When Cu(BF4)F (P4/n) is calculated with r²SCAN+U, the absolute value of eQV_zz/h at the boron nucleus is 0.135 MHz and the highest NQR transition frequency for B is 0.068 MHz.

When Zn2CdNaF8 (I-4) is calculated with r²SCAN, the E_f is -2.36 eV atom⁻¹.

When Zn4Au3AgSr2 (P-4m2) is calculated with r²SCAN, the electric field gradient Vzz at Sr is 1.25 ×10²¹ V/m², the asymmetry parameter η of the Sr EFG tensor is 0.46, the absolute value of eQV_zz/h at the strontium nucleus is 9.24 MHz, the highest NQR transition frequency for Sr is 1.51 MHz, the electric field gradient Vzz at Ag is 6.56 ×10²¹ V/m² and the asymmetry parameter η of the Ag EFG tensor is 0.00.

When Fe8WHf3 (R3m) is calculated with r²SCAN (remark: metallic, and in good metals electrons carry most of the heat), the Pugh's ductility index (B/G) is 1.70, the longitudinal acoustic velocity is 5.15 km s⁻¹, the shear wave velocity is 2.96 km s⁻¹, the mean sound speed is 3.28 km s⁻¹, the characteristic Debye temperature Θ is 405 K and the amorphous limit of the lattice thermal conductivity is 1.1 W/(m K).